Crystal  Symmetry  System  Theory  Result
W5Mo(010)  Cmmm  6.7 Å thick film  optB88-vdW  density of states within about 0.2 eV of the Fermi level 0.947 states/eV per atom
LiBiSn2O6  R3  zinc dopant on a bismuth site, substitution level 1/4  PBE  net spin moment of the cell 0.965 μB; largest spin moment on one atom 0.050 μB